CuTi4Si4 in C2/m, monoclinic
functional: r2SCAN
mean imaginary part of the interband dielectric function from 800 to 2500 nm: 37

BiLa4Te2S in P2/m, monoclinic
functional: r2SCAN+rVV10
mean imaginary part of the interband dielectric function from 800 to 2500 nm: 15

CoTi2B2 in Cmmm, orthorhombic
functional: r2SCAN
mean imaginary part of the interband dielectric function from 800 to 2500 nm: 25

InCu2Sc in P6_3/mmc, hexagonal
functional: r2SCAN
mean imaginary part of the interband dielectric function from 800 to 2500 nm: 30

YGeSb in Cmcm, orthorhombic
functional: r2SCAN
mean imaginary part of the interband dielectric function from 800 to 2500 nm: 31

AuBaSb2 in Cmcm, orthorhombic
functional: r2SCAN+rVV10
mean imaginary part of the interband dielectric function from 800 to 2500 nm: 11

Pd3SrGe2 in Imma, orthorhombic
functional: r2SCAN
mean imaginary part of the interband dielectric function from 800 to 2500 nm: 30

CuPd8Si2 in C2/m, monoclinic
functional: r2SCAN
mean imaginary part of the interband dielectric function from 800 to 2500 nm: 37